{"formula": "HP3-SiS2", "xc": "HSE", "calculated band gap [eV]": 4.2}
{"formula": "Dy3Cu2Ga3", "sg": "Cmcm", "xc": "r²SCAN", "density [g/cm³]": 8.63, "energy above competing phases [meV/atom]": 19, "states at Fermi level [per eV per atom]": 0.56}
{"formula": "(210) NaSbF6 surface", "sg": "Fm-3m, no. 225", "xc": "r²SCAN", "remark": "perhaps lowered by a distortion", "surface energy [J/m²]": 0.2}
{"formula": "(110) oxide argyrodite Li6O(PO4)Br surface", "xc": "r²SCAN", "ionization potential [eV]": 6.1}